First-principles data

With DFT-HSE06, we obtain for vanadium (V, which isn't a vacancy) on Si's site in diamond cubic Si (Fd-3m) (in its lowest form at each charge) (remark: the spin is unsure) a Fermi level above E_V at which the stable charge state changes between 0 and -1, for a hydrostatic volume change of -1.5% of 0.230 eV, a Fermi level above E_V at which the stable charge state changes between 0 and -1, for a hydrostatic volume change of +1.5% of 0.213 eV, an E_v-referenced 0/-1 charge-state transition energy at -2% biaxial strain in the (001) plane, most favourable orientation of 0.220 eV, an E_v-referenced 0/-1 charge-state transition energy at +2% biaxial strain in the (001) plane, most favourable orientation of 0.074 eV, a thermodynamic transition level (0/-1) relative to the valence band maximum, uniaxial stress along [110] giving -1% strain, energetically preferred orientation of 0.171 eV and a thermodynamic transition level (0/-1) relative to the valence band maximum, uniaxial stress along [110] giving +1% strain, energetically preferred orientation of 0.187 eV.